Calculations on gaseous Sb(NH2) (name: amidoantimony) with binary-encounter-Bethe (BEB) theory on G0W0 levels//ωB97X-D3(BJ) (remark: not checked against measurements; a ground state's spin is unsure) yield an electron-impact total ionization cross section (TICS) at 8 eV of 0.0691 Å², an electron-impact total ionization cross section (TICS) at 10 eV of 0.707 Å², an electron-impact total ionization cross section (TICS) at 12 eV of 1.55 Å², an electron-impact total ionization cross section (TICS) at 15 eV of 2.86 Å², an electron-impact total ionization cross section (TICS) at 20 eV of 4.67 Å² and an electron-impact total ionization cross section (TICS) at 30 eV of 6.83 Å².
With hybrid DFT (HSE06), we obtain for a nearest-neighbor Ti_Al–Mg_Al pair in aluminium nitride (AlN) (charge -1, spin 1/2, about Cs symmetry, nucleus: N with 2 Al at 1.84 Å, 1 Ti at 1.90 Å and 1 Mg at 2.07 Å, 1.9 Å from the atom with the most spin) a PAW-sphere p spin population of the atom of -0.016 electrons.
With DFT (r2SCAN), we obtain for a nearest-neighbor V_La–Ge_La pair in hexagonal lanthanum sesquioxide [P-3m1, No. 164] (net charge -2 e) a q_Bader(O) averaged over 2 atoms 3.6 Å from the defect center of -1.41 e, a q_Bader(O) averaged over 2 atoms 4.3 Å from the defect center of -1.40 e, a Q_O (Bader, single atom at r = 4.6 Å from the defect centre) of -1.42 e, a Q_O (Bader, single atom at r = 4.9 Å from the defect centre) of -1.37 e, a Q_O (Bader, single atom at r = 5.2 Å from the defect centre) of -1.41 e and a Q_La (Bader, single atom at r = 5.9 Å from the defect centre) of 2.07 e.
With hybrid DFT (HSE06), we obtain for a nearest-neighbor Zr_Si–N_O pair in quartz (silicon(IV) oxide) [P3_221, No. 154] (charge +2, spin 1/2, about C1 symmetry, nucleus: O with 1 Si at 1.63 Å and 1 Zr at 1.91 Å, 2.76 Å from the atom with the most spin) a ¹⁷O isotropic hyperfine coupling constant of -4.87 MHz, a uniaxial hyperfine constant b of the oxygen-17 nucleus (A∥ = a + 2b) of -3.16 MHz, a CQ(¹⁷O) of -2.89 MHz, an EFG asymmetry parameter η of 0.59, a N↑ − N↓ in the atom's Voronoi cell of 0.020 electrons and a PAW-sphere s spin population of the atom of 0.001 electrons.
Calculations on ZrO2:Ga (Pca2₁, 6.25% cation-site substitution, 1.56% of O sites vacant for charge balance) ((001)-oriented film at -1% epitaxial strain, biaxial, one Zr30Ga2O63 special quasirandom structure, uniform switching in which polar layers become spacers and vice versa) with DFT (LDA) (remark: not checked against measurements) yield a polarization switching barrier of 32.6 meV per formula unit, an energy difference between the reversed and initial states at fixed dopant positions of 28.8 meV per formula unit and a ½ΔP on switching, c-axis component of 48.3 μC/cm2.
With r²SCAN ΔSCF, we obtain for a Ga atom (with a share of the trapped electrons; neighbours O at 1.85, 1.91 and 1.92 Å; nearest metal Ga at 2.42 Å; 1.53 Å from the defect) at an O vacancy (charge 0; the missing O was bonded to 3 Ga; nearest metals Ga at 1.5 Å, Ga at 1.6 Å, Ga at 2.3 Å, In at 3.5 Å and Ga at 3.7 Å) in amorphous indium gallium oxide with an atomic In:Ga ratio of 1:5 (remark: not checked against measurements; a learned potential made the glass) a XPS chemical shift ΔEb of the Ga 2p level relative to its mean in the defect-free film of -0.14 eV.
With r²SCAN-D4//ωB97X-D3(BJ), we obtain for the reactant complex of the gas-phase protolysis NbBr5 + (CH3)2NNH2 → Nb(CH3N(CH3)NH)Br4 + HBr (singlet) (remark: not checked against measurements) a H − H(separated reactants) at 298 K of -97.1 kJ mol⁻¹.
With PBEsol on HSE06 geometries, we obtain for Fe_Ge in rutile germanium(IV) oxide [P4_2/mnm, No. 136] (charge +1, spin 3/2, about D2h symmetry, nucleus: O with 1 Fe at 1.88 Å and 2 Ge at 1.91 Å, 1.88 Å from the atom with the most spin, mean of 2 alike) (remark: not a gapped ground state in this method) a ¹⁷O isotropic hyperfine coupling constant of -0.58 MHz, a uniaxial hyperfine constant b of the oxygen-17 nucleus (A∥ = a + 2b) of 2.65 MHz, a CQ(¹⁷O) of 7.65 MHz and a N↑ − N↓ in the atom's Voronoi cell of 0.049 electrons.
Calculations on an ordered monolayer of the amine C8H19N (R-NH2 → RNH2*, R = octyl) on bare θ-TaN(0001), ending in Ta (3.84 molecules per nm², 2 per cell) with optB88-vdW on rev-vdW-DF2 geometries (remark: this kind of calculation missed its lab check; such changes were mostly too negative; noisy by about 0.05 eV) yield a work-function modification Δϕ due to the coating of -2.56 eV.
Calculations on a-Ta45N30O25 (generated by melt quenching) with DFT (PBEsol) (remark: a learned potential made the glass) yield a separation of the closest pair of O atoms of 2.34 Å, a smallest distance between oxygen and nitrogen atoms of 2.38 Å, a smallest distance between oxygen and tantalum atoms of 1.82 Å, a separation of the closest pair of N atoms of 2.47 Å, a smallest distance between nitrogen and tantalum atoms of 1.87 Å and a separation of the closest pair of Ta atoms of 2.62 Å.
With RPBE//rev-vdW-DF2, we obtain for the reaction Ir(CH2CHCHCH2)* + O* → Ir* + CH2CHCH(CH2)O* on Ir(100) (remark: this method puts whole depositions too far uphill) a reaction energy for separately adsorbed reactants and products of 0.77 eV.
Calculations on a surface Si atom (bonded to H and 3 Si; 1.1 Å below the adsorbate-free surface's top heavy atom) beside reacted HBr (split into Br (on Si) and H (on Si)) on bare Si(111), with adatoms and rest atoms (2×2) (coverage 0.65 per nm²) with r²SCAN+rVV10 (remark: the real surface's full reconstruction is left out; other products may be lower) yield a Si-H bond distance of 1.49 Å and a d_Si-Si of 2.34 Å.